Computed values

At the r2SCAN+rVV10 with HSE06 band edges level, antisite lithium on the scandium sublattice (LiSc) in cesium lithium scandium chloride (Cs2LiScCl6) in R-3m, #166 (3a site at (0, 0, 0)) (remark: further charges may be stable) shows an emission FWHM at 300 K for electron capture in charge state -1 of 0.73 eV. According to HSE, indium-site tin (SnIn) in indium gallium nitride (In3GaN4) in Cm, #8 (2a site at (0.49, 0, 0.49)) (remark: further charges may be stable) has a (+/0) defect level above the top of the valence band of 1.02 eV and a (+/0) defect level below the bottom of the conduction band of 0.00 eV. According to r²SCAN, a chemically disordered alloy of Lu0.25Sc0.75Ag4 in I4/m, #87 has a cell volume per atom of 18 Å³/atom. According to HSE, the lead self-interstitial (Pb_i) in tetrabasic lead sulfate (Pb5O4(SO4)) has a (2+/0) defect level above the top of the valence band of 2.49 eV and a (2+/0) defect level below the bottom of the conduction band of 0.95 eV. At the r2SCAN with HSE06 band edges level, Na vacancy in Na2BeSiO4 in P21/c (site 4e at 0.26 0.68 0.14) (remark: further charges may be stable) shows a number of unpaired spins in charge state 0 of 1 and a number of unpaired spins in charge state -1 of 0.00. According to r2SCAN+rVV10, the Ag2 Ba1 Ge1 S3 Se1 (1-11) surface in P1, #1 (top layer 2 S, then BaAg2Ge and, on the other side, top layer SeS, then BaAg2Ge) has an averaged surface energy E_surf of 0.52 J m⁻² and an average isotropic surface stress (positive = tensile) of 1.3 N/m. At the HSE level, the (110) surface of LiSr4Si4N8F in P4nc (ending in half a plane of N over Si, from the bulk band edges) shows a CBM depth below vacuum of 1.1 eV. According to HSE, the vacancy–calcium complex (VAl–CaAl) in α-Al2O3 (remark: Ca_Al–v_Al(-1) can rearrange into a lower defect; Ca_Al–v_Al can rearrange into a lower defect) has a (-/2-) defect level above the top of the valence band of 1.66 eV and a (-/2-) defect level below the bottom of the conduction band of 6.44 eV. According to r²SCAN, a (100)-oriented surface of calcium nickel silicide (Ca3Ni4Si4) in I-43m, #217 (top layer a half layer of Ca, then 2 Ni) has an averaged surface energy E_surf of 1.36 J m⁻² and an average isotropic surface stress (positive = tensile) of 0.9 N/m. According to r²SCAN, the Al3 As2 Cu1 Se2 (114) surface in P-4m2, #115 (top layer Al3 As2 Cu1 Se2, then Al3 As2 Cu1 Se2, from the bulk band edges) has a CBM depth below vacuum of 3.6 eV. At the r²SCAN level, the (010) surface of YbPdIn2 in Cmcm (ending in Pd over 2 In) shows a perpendicular relaxation of the outermost palladium atoms away from the slab's central plane of -0.29 Å. At the r2SCAN with HSE06 band edges level, Tm vacancy in TmPtSb in F-43m (in the growth that favours it most) shows an E_f(q = 0, EF = E_VBM) of 1.86 eV, an E_f(q = -1, EF = E_VBM) of 1.87 eV, an E_f(q = -2, EF = E_VBM) of 1.93 eV and an E_f(q = -3, EF = E_VBM) of 2.06 eV. At the HSE level, F5 O2 Sb3 in P2/c, #13 shows a calculated band gap of the monolayer of 5.21 eV. At the r²SCAN level, a (100)-oriented surface of strontium chromium ruthenium oxide (Sr6Cr2RuO12) in C2/m, #12 (top layer a half layer of O, then SrO) shows a site-projected magnetic moment of the outermost Cr atoms of 1.35 μ_B and a site-projected magnetic moment of the outermost Ru atoms of 1.25 μ_B. According to r²SCAN, a (10-10)-oriented surface of Ba-Al compound Ba3Al5 in P63/mmc, #194 (top layer 2 Ba, then 2 Al and, on the other side, top layer 2 Al, then Al) has an averaged surface energy E_surf of 0.69 J m⁻² and an average isotropic surface stress (positive = tensile) of 0.3 N/m. According to r2SCAN with HSE06 band edges, a missing oxygen atom (VO) in strontium hafnium tin oxide (Sr4Hf3SnO12) in P-1, #2 (Wyckoff site 2i, x = 0.43, y = 0.51, z = 0.75) (remark: further charges may be stable) has a (2+/+) defect level above the top of the valence band of 2.92 eV, a (2+/+) defect level below the bottom of the conduction band of 3.01 eV, a (+/0) defect level above the top of the valence band of 2.98 eV and a (+/0) defect level below the bottom of the conduction band of 2.95 eV.